Calculated properties

* V_Si close to the interface between nitrided SiO2 and the polar faces of 4H-SiC, 3.8 Å into the 4H-SiC from interface 2, the C face, (000-1), of 4H-SiC against nitrided SiO2, at a site bonded to 4 C: HSE06 (remark: one site in one model; one charge is only metastable; this method missed its lab check) vertical -3 → -4 trap level referenced to the VBM of 4H-SiC 3.94 eV, E(q = -4, geometry of q = -3) − E(q = -4, relaxed geometry) 0.51 eV, vertical -4 → -3 trap level referenced to the VBM of 4H-SiC 2.97 eV, E(q = -3, geometry of q = -4) − E(q = -3, relaxed geometry) 0.45 eV, mass-weighted distortion ΔQ (-3/-4) 1.0 amu^½ Å